the reaction cyclo[CH(SiH)CHCHCHCH]* → cyclo[CH(Si)CHCHCHCH]* + H* on Si-terminated tetragonal MoSi2(112) by r²SCAN+rVV10//rev-vdW-DF2 (remark: not checked against measurements; the surface itself rearranges) -> ΔE_r (each adsorbed species calculated separately) -0.18 eV
hydroxylated wurtzite ZnO(0001) with 5.6×10¹⁴ cm⁻² bridging OH groups, reaction OH* + CF3COOH → O2CCF3* + H2O (surface group's replacement), 1.08 nm² cell by r²SCAN+rVV10 (remark: not checked against measurements; the polar slab has an unscreened field; the product isn't quite the equation's) -> energy of reaction between isolated reactants and isolated products -1.23 eV, energy of reaction from isolated reactants to adsorbed products, before any product desorbs -2.21 eV, energy cost of desorbing the gaseous product from the surface 0.98 eV
CH3NCH2(ad) → CH3NCH(ad) + H(ad) on β-Mo2N(001) (Mo/N-terminated) by optB88-vdW//rev-vdW-DF2 (remark: not checked against measurements) -> ΔE_r (each adsorbed species calculated separately) -0.01 eV
organosilicate glass (SiCOH) with CH2 as a quarter of its bridges (modelled as Si32C16O48H32), reaction Si-O + H2O → Si-OH + H-O of one molecule with one Si-O bond, at one 1.63 Å bond picked as typical, with the attacked Si bonded to 2 O and 2 C, and the leaving O to 2 Si at an angle of 145° to the bond by rev-vdW-DF2 on r²SCAN+rVV10 geometries (remark: the same calculation in r2SCAN+rVV10 missed its lab check on reaction energies; the glass is a bond-switching model) -> E(product) − E(empty glass) − E(free molecule) 0.88 eV
*CHCHCHC → *CCHCHC + *H on the Al/Ni-terminated NiAl(110) facet by optB88-vdW//rev-vdW-DF2 (remark: not checked against measurements) -> ΔE_r (each adsorbed species calculated separately) 0.40 eV
CCHCC* → CHC* + C2* on Co(0001) by optB88-vdW//rev-vdW-DF2 (remark: not checked against measurements) -> ΔE_r (each adsorbed species calculated separately) 0.24 eV
clean W(110) surface, reaction [C2H5O]* + HfCp2Me2 → Me* + [C2H5O]Hf(C5H5)2Me (HfCp2Me2 = bis(cyclopentadienyl)dimethylhafnium) at a full inhibitor layer of ethanol (bound by EtOH → C2H5O* + ½ H2; 6.7 per nm²), 1.48 nm² cell by rev-vdW-DF2//r²SCAN+rVV10 (remark: not checked against measurements) -> ΔE_rxn (separated reactants → adsorbed products) 0.00 eV
reaction Ru(EtCp)(dmpd)* + O* → Ru(cyclo[C(CH2CH3)CCHCHCH])(dmpd)* + OH* on Ru(10-15), dmpd: 2,4-dimethylpentadienyl by r²SCAN+rVV10//rev-vdW-DF2 (remark: this method puts whole depositions too far uphill) -> ΔE_r (each adsorbed species calculated separately) -1.30 eV
the reaction CNH* → CN* + H* on Si/Ti-terminated Ti5Si3(0001) by RPBE//rev-vdW-DF2 (remark: not checked against measurements; its magnetic state may differ from rev-vdW-DF2's; the program warned about an electronic state) -> ΔE_r (each adsorbed species calculated separately) -1.11 eV
reaction Ti(N(CH3)2)3(Cp)* → Ti(N(CH3)2)3* + (Cp)* on Al-terminated γ-TiAl(110) by r²SCAN+rVV10//rev-vdW-DF2 (remark: this method puts whole depositions too far uphill; the slab's lower magnetic state isn't used) -> ΔE_r (each adsorbed species calculated separately) -1.02 eV
reaction Ti(CH3CH(CH3)O)2(NH3)* → Ti(CH3CH(CH3)OH)(CH3CH(CH3)O)(NH2)* on N/Ti-terminated TiN(100) by r²SCAN+rVV10//rev-vdW-DF2 (remark: this method puts whole depositions too far uphill) -> ΔE_r (each adsorbed species calculated separately) 0.77 eV
reaction MoCp(CO)2* → Mo(CO)2* + (Cp)* on Mo(321) by RPBE//rev-vdW-DF2 (remark: this method puts whole depositions too far uphill) -> ΔE_r (each adsorbed species calculated separately) -0.62 eV
clean Cu(111) surface, reaction C4H9S* + H2 → BuSH + H* at a full inhibitor layer of butanethiol (bound by BuSH → C4H9S* + ½ H2; 6.1 per nm²), 1.48 nm² cell by rev-vdW-DF2//r²SCAN+rVV10 (remark: r2SCAN+rVV10 missed its lab check on layers' densities and losses) -> ΔE_rxn (separated reactants → adsorbed products) 0.73 eV, ΔE, separated reactants → separated products 1.47 eV, ΔE_r for non-interacting reactants going to non-interacting products, with the surface annealed 1.22 eV, reaction energy for desorption of the gaseous product 0.75 eV
a-Al2O3 with a surface OH coverage of 7.2 per nm², reaction OH* + FC6H4NH2 → C6H5FN* + H2O, 1.11 nm² cell by ωB97M-V//r²SCAN+rVV10 (remark: not checked against measurements; one patch of a glass that a learned potential made; the slab has a lower form) -> ΔE_rxn (separated reactants → adsorbed products) -0.38 eV, ΔE, separated reactants → separated products 0.11 eV, ΔE_r for non-interacting reactants going to non-interacting products, with the surface annealed -0.10 eV, reaction energy for desorption of the gaseous product 0.48 eV
Ir–O bond cleavage in adsorbed IrO on Ir(211), leaving Ir* and O* by RPBE//rev-vdW-DF2 (remark: this method puts whole depositions too far uphill) -> ΔE_r (each adsorbed species calculated separately) 0.26 eV
hydroxylated ZrO2(-111) in the monoclinic phase, with 4.5 bridging OH/nm², reaction Mo(C6H6)2 → Mo(C6H6)* + C6H6, 1.33 nm² cell by r²SCAN+rVV10 (remark: not checked against measurements; a structure isn't fully relaxed) -> ΔE, separated reactants → separated products -0.15 eV
elementary step CH3NCH* + * → CH2NCH* + H* on TaSi2(10-12) with Si termination by rev-vdW-DF2 (remark: not checked against measurements; the surface itself rearranges) -> ΔE_r (each adsorbed species calculated separately) -0.03 eV
decomposition of surface-bound SiH3 to surface-bound SiH2 and hydrogen adatom on Ni(111) by optB88-vdW//rev-vdW-DF2 (remark: not checked against measurements) -> ΔE_r (each adsorbed species calculated separately) -0.28 eV
the reaction SiF2I* → SiF2* + I* on Ni/Si-terminated NiSi(010) (axes b < a < c) by r²SCAN+rVV10//rev-vdW-DF2 (remark: not checked against measurements) -> ΔE_r (each adsorbed species calculated separately) -0.68 eV
dissociation CoCl* → Co* + Cl* on Co/Si-terminated CoSi(100) by optB88-vdW//rev-vdW-DF2 (remark: this method puts whole depositions too far uphill) -> ΔE_r (each adsorbed species calculated separately) 0.78 eV
dried a-SiO2 with strained, exposed Si sites and 1.4 free OH/nm², reaction SiH3Me → SiCH5* + H* (SiH3Me = methylsilane), 1.45 nm² cell by rev-vdW-DF2//r²SCAN+rVV10 (remark: not checked against measurements; one patch of a glass that a learned potential made; the slab has a lower form) -> ΔE_rxn (separated reactants → adsorbed products) -1.42 eV
a-HfO2 with a surface OH coverage of 6.7 per nm², reaction O-H* + HfCp(NMe2)3 → O-Hf(C5H5)(NMe2)2* + HNMe2 (HfCp(NMe2)3 = (cyclopentadienyl)tris(dimethylamido)hafnium) at a full inhibitor layer of HCOOH (bound by HCOOH + OH* → CHO2* + H2O; 6.7 per nm²), less one molecule per cell,, 1.19 nm² cell by HSE06-D3(BJ)//r²SCAN+rVV10 (remark: not checked against measurements; a surface atom is drawn up, over an unknown barrier; one patch of a glass that a learned potential made; other bonds change too) -> ΔE_rxn (separated reactants → adsorbed products) -1.01 eV, ΔE, separated reactants → separated products -0.57 eV
COOH* → CO* + OH* on the Si-terminated C49-TiSi2(021) surface (a < c < b) by rev-vdW-DF2 (remark: not checked against measurements) -> ΔE_r (each adsorbed species calculated separately) -0.77 eV
the reaction cyclo[CH(SiI3)CHCHCHCH]* → (Cp)* + SiI3* on Si-terminated NbSi2(10-12) by RPBE//rev-vdW-DF2 (remark: not checked against measurements) -> ΔE_r (each adsorbed species calculated separately) -0.82 eV
the reaction CH3C(O)CHCHCHCH* + O* → CH2C(O)CHCHCHCH* + OH* on Rh(111) by r²SCAN+rVV10//rev-vdW-DF2 (remark: not checked against measurements; the slab's lower magnetic state isn't used) -> ΔE_r (each adsorbed species calculated separately) -0.05 eV
otherwise H-covered Si(001) with a (2×1) reconstruction, reaction Cl* + H* → HCl(g) (recombinative desorption) at the two atoms of one dimer (Si-Cl and Ge-H), 2.36 nm² cell by RPBE//r²SCAN+rVV10 (remark: not checked against measurements) -> ΔE_rxn (separated products) 2.05 eV
the reaction HI* → H* + I* on Al-terminated θ-CuAl2(001) precovered with 10.9 F per nm², 1.46 nm² cell by rev-vdW-DF2 (remark: not checked against measurements; the surface itself rearranges; the layer rearranges into a lower form than its reference; the layer has a lower arrangement that the search missed; the search may have missed a lower arrangement of the layer; may include a further rebuilding of the surface) -> ΔE_r (each adsorbed species calculated separately) -2.05 eV
splitting of AlH(CH3)2* into AlH(CH3)* + CH3* on the mixed aluminum/iridium-terminated IrAl(110) surface by optB88-vdW//rev-vdW-DF2 (remark: this method puts whole depositions too far uphill; a bond is so stretched that an adsorbate may be little more than its pieces) -> ΔE_r (each adsorbed species calculated separately) -0.26 eV
elementary step SiF3I* + * → SiF3* + I* on NiSi2(111) with Si termination by optB88-vdW//rev-vdW-DF2 (remark: not checked against measurements) -> ΔE_r (each adsorbed species calculated separately) -1.04 eV
amorphous Ta2O5 with 4.7 OH per nm², reaction O-H* + Hf(NMe2)4 → O-Hf(NMe2)3* + HNMe2 (Hf(NMe2)4 = tetrakis(dimethylamido)hafnium) at a full inhibitor layer of acetylacetone (enol) (bound by Hacac + OH* → C5H7O2* + H2O; 3.1 per nm²), 1.27 nm² cell by HSE06-D3(BJ)//r²SCAN+rVV10 (remark: not checked against measurements; one patch of a glass that a learned potential made; the separated products may be too high; the slab has a lower form) -> ΔE, separated reactants → separated products -1.66 eV
SiHI2_ads → SiHI_ads + I_ads step on the Ru/Si-terminated surface of CsCl-type RuSi(110) by optB88-vdW//rev-vdW-DF2 (remark: not checked against measurements) -> ΔE_r (each adsorbed species calculated separately) 0.09 eV
amorphous Si3N4 slab bearing 4.3 NH2 and 4.3 NH per square nanometer of surface, etch step (*N)3Si(NH2) + HF(g) → (*N)3SiF + NH3(g) (HF replacing NH2), at the Si that starts bonded to N at 1.72, N at 1.75, N at 1.77 and N at 1.77 Å, whose 1.72 Å bond breaks, 1.16 nm² cell by r²SCAN+rVV10 (remark: not checked against measurements; its edge-sharing tetrahedra may be unusually reactive; one patch of a glass that a learned potential made; one site of one small amorphous model; the surface is metastable, as it has a lower form) -> E(separated products) − E(separated reactants) -1.06 eV, ΔE_rxn from isolated reactants to adsorbed products (before desorption) -1.45 eV, energy required to desorb the volatile reaction product 0.39 eV